| Formula | Case | Theory | Remark | Result |
|---|---|---|---|---|
| α-cristobalite SiO2(101) surface with a coverage of 4.9 F/nm² | etch step (*O)SiF3 + HF(g) + NH3(g) → *OH + NH3(g) + SiF4(g) (HF breaking the last Si-O back bond, with NH3 as the proton's relay; once the site has reacted with 2 HF), A_cell = 1.63 nm² | HSE06-D3(BJ)//r2SCAN+rVV10 | the saddle covers only a later part of the step | calculated transition-state bandgap of the thin slab with surface states 7.57 eV |
| H-Si(100) surface (2×1, 1 H on each dimer atom) | etch step (*Si)2(*SiH)SiH + HCl(g) → (*Si)2SiHCl + *SiH2 (HCl breaking the Si-Si dimer bond; doped with As; As in place of a subsurface Si, two bonds from the site), A_cell = 1.18 nm² | HSE06-D3(BJ)//r2SCAN+rVV10 | a state is metallic, and so sensitive to the k-mesh; its electronic state is in doubt; its k-points omit Γ, so the gap may be too wide | calculated initial thin-slab band gap including surface states 0.00 eV |
| bare β-Si3N4(0001) | etch step *NH + HCl(g) → Cl (on 1 Si) + *NH-H (HCl splitting its H-Cl bond; once the site has reacted with 1 HCl), 1.50 nm² cell | HSE06-D3(BJ)//r2SCAN+rVV10 | the surface is metastable, as it has a lower form | calculated initial thin-slab band gap including surface states 3.69 eV; HOMO level of the slab before the etch step (E_vac = 0) -6.71 eV; LUMO level of the slab before the etch step (E_vac = 0) -3.02 eV; calculated post-reaction thin-slab bandgap (products adsorbed, surface states included) 3.49 eV |